First-principles data

| Crystal | Symmetry | System | Functional | Remark | Result |
|---|---|---|---|---|---|
| PtCu₃Zn₄ | #51 | Ga on the Zn site (site 2 of 2), 1 in 16 | r²SCAN+SOC | doubtful: it includes the strain energy of another functional's geometry | energy of substitution -0.02 eV |
| MnFe₃Pt₄Ni₅ | #8 | - | r²SCAN | - | net magnetization 1.42 μ_B/atom |
| V₆Ge₂P | #157 | neutral vanadium antisite on the Ge site, 27-atom cell | PBEsol | - | average DOS within approximately ±0.4 eV of the Fermi level 0.793 states/eV per atom |
| YScIrZn | F-43m | - | HSE06 | doubtful: it includes the strain energy of another functional's geometry | E_f -0.71 eV atom⁻¹ |
| NbMoAl₆ | #12 | Zr on the Nb site, 1 in 4 | PBEsol | - | average DOS within approximately ±0.4 eV of the Fermi level 0.301 states/eV per atom; spin polarisation of the electronic states near the Fermi level 13.79 %; net spin magnetization integrated over the cell 1.5 μ_B; max. atomic spin moment ms 0.310 μ_B |
| NbCr4Ga | F-43m | neutral Cr-on-Ga antisite, 24-atom cell | HSEsol | - | average DOS within approximately ±0.4 eV of the Fermi level 0.470 states/eV per atom; spin polarisation of the electronic states near the Fermi level 16.50 %; net spin magnetization integrated over the cell 3.057 μ_B; max. atomic spin moment ms 3.296 μ_B |
| beta-indium monoselenide | #194 | Al on the Se site, 1 in 16 | optB86b-vdW | doubtful: it includes the strain energy of another functional's geometry | energy of substitution 3.03 eV |
| Ni4Cu3Zn | I4/mmm | (100) surface, 4.0 Å film | HISS | doubtful | average DOS within approximately ±0.2 eV of the Fermi level 0.269 states/eV per atom |